| Compound | Space group | System | Method | Remark | Result |
|---|---|---|---|---|---|
| Ti₂WMoS₂Se₆ | Pmm2 | +1% (010) biaxial strain | HSE06+D3(BJ) | - | density of states within about 0.4 eV of the Fermi level 0.272 states/eV per atom; energy relative to the unstrained cell 2.637 meV/atom; mean in-plane stress, positive in tension 2.227 GPa |
| MoRu | Pmmn | - | DFT-PBEsol | - | density of states within about 0.4 eV of the Fermi level 0.995 states/eV per atom; Drude plasma energy (mean over directions) 6.701 eV; resistivity times mean free path, ρλ (mean over directions) 6.025 10⁻¹⁶ Ω m² |
| TaCu₂Al | Cmmm | - | DFT-PBEsol | - | density of states within about 0.4 eV of the Fermi level 0.502 states/eV per atom |
| NbIn₃ | Fmmm | - | DFT-r2SCAN | - | density of states within about 0.4 eV of the Fermi level 0.220 states/eV per atom; highest zone-centre vibration of the computed cell 190.3 cm⁻¹ |
| B₆N₅As | Pmm2 | - | SCAN | - | density of states within about 0.4 eV of the Fermi level 0.026 states/eV per atom |
| In₅Al₂As₄Bi₃ | R3m | lattice fixed to that of In₅Al₂As₄Sb₃ | DFT-r2SCAN | - | density of states within about 0.4 eV of the Fermi level 0.061 states/eV per atom |
| TaTiRu₁₀ | Imm2 | - | TM | - | density of states within about 0.4 eV of the Fermi level 1.052 states/eV per atom |
| ZrNbWN₃ | P3̄m1 | - | MS-PBEl | - | density of states within about 0.4 eV of the Fermi level 0.365 states/eV per atom |
| Hf2SbAsBi2 | P4mm | - | DFT-PBEsol | doubtful | density of states within about 0.4 eV of the Fermi level 0.296 states/eV per atom |
| Mg₂CdSc₆Zn₃ | Cmmm | - | MGGAC | - | density of states within about 0.4 eV of the Fermi level 0.728 states/eV per atom |
| MoS2 | R-3m | - | DFT-r2SCAN | - | density of states within about 0.4 eV of the Fermi level 0.443 states/eV per atom |
| Fe₄SbAs | Imma | - | DFT-HSE06 | - | density of states within about 0.4 eV of the Fermi level 0.333 states/eV per atom; spin polarisation near the Fermi level -24.22 %; largest spin moment on one atom 3.239 μB |